DFT results

Crystal & Space group & Case & Theory & Remark & Result & observed \\
\hline
ordered LiTe$_{0.5}$S$_{1.5}$ & Cc, No. 9 & - & PET-OMAD-S (machine-learned potential) & - & energy of formation -0.71 eV/atom & - \\
LiGaSe2 & P-4m2 & - & PBEsol+D3(BJ) & - & calculated band gap 1.17 eV & LiGaSe2 (Pna21): band gap = 3.34 eV (single crystal, 298 K) \\
hexagonal Pd2Ge & P-62m & - & r²SCAN & - & lowest optical phonon at the zone centre (negative if imaginary) 54.04 cm⁻¹ & - \\
Co$_{2}$N & Pnnm, No. 58 & - & HSEsol & - & calculated band gap 0.00 eV & - \\
AlZn$_{2}$AgSe$_{4}$ & I-42m, No. 121 & - & PBEsol & - & energy of formation -0.61 eV/atom & - \\
ordered Mg$_{0.25}$Cd$_{0.25}$Hg$_{0.5}$Se & Pm, No. 6 & lattice fixed to that of MgCdHg$_{2}$S$_{4}$ & HSE06 & doubtful: a control may not isolate what it is meant to, or may not be quite as described & calculated smallest direct gap 1.485 eV & - \\
V$_{4}$Mo & P-1, No. 2 & - & HSE06 & - & density of states within about 0.4 eV of the Fermi level 0.966 states/eV per atom & - \\
PdFe$_{4}$V & F-43m, No. 216 & lattice fixed to that of NbFe$_{4}$Pd & rev-vdW-DF2 & doubtful & density of states within about 0.2 eV of the Fermi level 1.005 states/eV per atom; spin polarisation near the Fermi level -8.18 %; largest spin moment on one atom 1.884 μB & - \\
ScGe$_{2}$ & Cmcm, No. 63 & - & PET-OMAD-S (machine-learned potential) & - & volume 17.7 Å³/atom & - \\
Zr$_{4}$CN & I-4m2, No. 119 & - & PBEsol & - & elastic constant C33 249.1 GPa; elastic constant C44 97.12 GPa; Drude plasma energy (mean over directions) 3.812 eV; Drude plasma energy (in the basal plane) 3.651 eV; Drude plasma energy (along c) 4.113 eV; resistivity times mean free path, ρλ (mean over directions) 14.61 10⁻¹⁶ Ω m² & - \\
AlInTi$_{2}$C & P4/mmm, No. 123 & - & vdW-DF-cx & - & density of states within about 0.2 eV of the Fermi level 0.740 states/eV per atom & - \\
ordered ScAl$_{0.25}$Ga$_{0.75}$ & Cm, No. 8 & at 5 GPa & r²SCAN & doubtful: two programs disagree under PBEsol & longest distance from Al to its first shell of neighbours 3.028 Å & - \\
AlLuSi$_{2}$O$_{7}$ & C2, No. 5 & - & r2SCAN+D3(BJ)-ATM & - & static permittivity 10.2 & - \\
Cu$_{4}$AuHf & F-43m, No. 216 & at 8 GPa & WC & - & volume 13.0 Å³/atom & - \\
SiH3Cl & Pmn21 & - & PET-MAD-S 1.6+D3(BJ) (machine-learned potential) & without LO-TO splitting & top optical phonon 2313 cm-1 & - \\
ordered AuAlSe$_{1.5}$Te$_{0.5}$ & C2, No. 5 & - & PBEsol & - & volume 24.8 Å³/atom & - \\
AlSb & P4$_{2}$/mnm, No. 136 & -1.5% uniaxial strain parallel to [110] & LC-ωPBE & - & calculated smallest direct gap 5.264 eV; energy relative to the unstrained cell 1.773 meV/atom; uniaxial stress, positive in tension -0.870 GPa & unstrained AlSb (zincblende, F-43m): smallest direct gap = 2.39 eV (0 K) \\
ordered Hf$_{0.75}$Zr$_{0.25}$N & Pmm2, No. 25 & - & r2SCAN+rVV10 & - & volume 11.6 Å³/atom & - \\
IrMn$_{3}$Hf$_{2}$ & R-3m, No. 166 & - & PBEsol+SOC & not the ground state & density of states within about 0.2 eV of the Fermi level 0.919 states/eV per atom; largest spin moment on one atom 2.062 μB; largest orbital moment on one atom, in size 0.037 μB & - \\
WPtAu & P4/nmm & - & HSE06 & without LO-TO splitting & top optical phonon 226 cm-1 & - \\
AgCu$_{3}$Cs$_{4}$ & Pmm2, No. 25 & - & PBEsol & - & volume 37.4 Å³/atom & - \\
rhombohedral BiBaO$_{3}$ & - & +1.6% strain along [0001], no Poisson relaxation & HSE06 & - & calculated smallest direct gap 2.068 eV; energy relative to the unstrained cell 2.269 meV/atom; uniaxial stress, positive in tension 2.708 GPa & - \\
BaTiAs2 & P63/mmc & +1.2% biaxial strain in the (0001) plane & PBEsol & - & density of states within about 0.2 eV of the Fermi level 0.297 states/eV per atom; energy relative to the unstrained cell 1.885 meV/atom; mean in-plane stress, positive in tension 0.983 GPa & - \\
AgYSr$_{2}$Se$_{4}$ & P2/m, No. 10 & at 2 GPa & GW (G0W0@HSE06) & - & calculated smallest direct gap 2.579 eV & - \\
K2NaLiTe2 & P-4m2 & - & PBEsol & - & static permittivity 9.3 & - \\
SrRuRhSi2 & I-4m2 & - & PBEsol & - & lowest optical phonon at the zone centre (negative if imaginary) 137.5 cm⁻¹; resistivity from phonons at 300 K (in the basal plane) 24.45 μΩ cm; resistivity from phonons at 300 K (along c) 13.09 μΩ cm; electron-phonon coupling constant λ 0.272; electrons' mean free path at 300 K 8.918 nm & - \\
AlNb & Cm, No. 8 & - & PBEsol & - & electron-phonon coupling constant λ 0.559; electrons' mean free path at 300 K 2.355 nm & - \\
Pb$_{3}$Ge$_{5}$ & Amm2, No. 38 & - & mBEEF & doubtful: it includes the strain energy of another functional's geometry & energy of formation 0.21 eV/atom & - \\
AuSrO$_{2}$ & C2/m, No. 12 & - & r2SCAN+D4 & - & static permittivity 13.7 & - \\
ZnGa$_{2}$Ni$_{3}$ & P-3m1, No. 164 & - & r²SCAN & - & resistivity times mean free path, ρλ (along c) 7.268 10⁻¹⁶ Ω m² & - \\
Co3IrSb4TeSe3 & R3 & - & HSE06 & - & calculated band gap 1.12 eV & - \\
LiTa2NbO8 & Cm & - & PBEsol & - & mean electronic relative permittivity 4.660; long-wavelength refractive index (mean over directions) 2.159 & - \\